DFT results

Q: What does RPBE on rescaled PBEsol geometries give for B-steps, running along a close-packed direction with triangular microfacets, on the (111) surface of Cu (Fm-3m) (not reconstructed, height of one monolayer) (remark: not checked against measurements; fitted to a few narrow terraces)?
A: The inverse-square step repulsion constant A (A/w² contribution to the step energy per length at separation w) is 171 meV Å.